When As on O's site in alpha-Ga2O3 (R-3c) (charge +5, As relaxed off the site, like an interstitial beside a vacancy) is calculated with HSE06 (remark: rough, as a distortion around the defect is nearly unstable), the As–Ga stretching force constant for the 4th nearest Ga among the neighbors of As and of its initial site is 2.7 eV/Å².
When Fe on Al's site in CuAu-ordered GaAlAs2 (P-4m2) (an ordered alloy) is calculated with DD-RSH-CAM (remark: this method missed its lab check on levels), the no-phonon line energy for electron trapping by the defect in charge state 0 is 1.41 eV.
We ran optB88-vdW//rev-vdW-DF2 on Al(EtCp) adsorbed on Al-terminated NiAl(100) (remark: the same calculation in rev-vdW-DF2 missed its lab check; an adsorbate's ring lies on the surface, and has nearly left its metal) and found that its adsorption energy E_ads (negative = bound) is -2.69 eV and its formation energy, ΔE_form, using solid Al, CH₄ gas and H₂ gas as references is 5.03 eV.
We ran BEEF-vdW on rev-vdW-DF2 geometries on an ordered monolayer of the carboxylic acid C7H5F9O2 (R-COOH → RCOO* + H*, R = 1H,1H,2H,2H-perfluorohexyl, H* on a surface anion) on TiO₂(101) (anatase, clean surface) (surface density 3.45 molecules per nm², 2 in each cell) (remark: this kind of calculation missed its lab check; such changes were mostly too negative) and found that its WF shift vs. uncoated substrate (flat-band vacuum-level step) is 0.72 eV.